Computed values

MS0 gives MoTa<sub>2</sub>Nb<sub>4</sub> (C2/m, monoclinic) an electronic DOS in a window of about ±0.2 eV centered on the Fermi energy of 1.127 states/eV per atom.
SevenNet-l3i5 (machine-learned potential) predicts that TaRhCu<sub>4</sub> (F-43m, cubic) has a Hill shear modulus of 46.53 GPa, an isotropic Young's modulus in the Voigt–Reuss–Hill (VRH) scheme of 130.1 GPa, an elastic constant C<sub>11</sub> of 293.2 GPa, an elastic constant C<sub>12</sub> of 173.0 GPa, an elastic constant C<sub>44</sub> of 39.17 GPa and a Voigt-Reuss-Hill Poisson ratio ν<sub>VRH</sub> of 0.398.
PET-OMat-S (machine-learned potential) predicts that Ta4Mn3 (I4/mmm) has an elastic constant C<sub>44</sub> of 90.18 GPa, a Voigt-Reuss-Hill Poisson ratio ν<sub>VRH</sub> of 0.303, a polycrystalline longitudinal elastic wave velocity v<sub>l</sub> of 5.060 km s⁻¹, a speed of sound (shear waves, polycrystal) of 2.689 km s⁻¹ and a Debye temperature derived from elastic moduli of 363.4 K.
PET-OMat-S (machine-learned potential) gives ordered Ag<sub>2</sub>In<sub>0.5</sub>Ga<sub>2.5</sub> (Cm, monoclinic) a bulk elastic modulus of 57 GPa.
PBEsol+DMFT gives Ca<sub>2</sub>RuAg<sub>3</sub>O<sub>6</sub> (C2/m, monoclinic) a largest lasting magnetic moment of any d shell in the paramagnetic regime of 2.424 μB and a largest instantaneous d-shell moment m<sub>inst</sub> of 2.726 μB.
r2SCAN gives Ag<sub>2</sub>CuIn<sub>4</sub> (C2/m, monoclinic) (under an applied pressure of 1 GPa) a maximum distance from Cu to its first-shell neighbors of 2.704 Å and a ΔV/V<sub>0</sub> of -1.413 %.
r²SCAN+rVV10 gives FrKMnF<sub>5</sub> (Pmmm, orthorhombic) (remark: doubtful) a CBM effective mass of 8.91 m₀.
MEAM (force field) predicts that Pt<sub>7</sub>Ni<sub>4</sub> (P-1, triclinic) has a bulk elastic modulus of 248 GPa.
BEEF-vdW gives Ir<sub>2</sub>Pd<sub>2</sub>CoNi<sub>3</sub>Si<sub>4</sub> (Pmm2, orthorhombic) a calculated band gap E<sub>g</sub> of 0.00 eV.
HSE06 gives MnAs2O6 (P-31m) (spins parallel) a largest atomic spin magnetic moment of 4.622 μB.
TM predicts that Fe<sub>3</sub>Co<sub>2</sub>PdNi<sub>6</sub> (Pmm2, orthorhombic) (remark: doubtful: it includes the strain energy of another functional's geometry) has an E<sub>form</sub> of -0.06 eV atom⁻¹.
HSE06 gives WPtNi4Si6 (P4mm) an electronic DOS in a window of about ±0.4 eV centered on the Fermi energy of 0.221 states/eV per atom.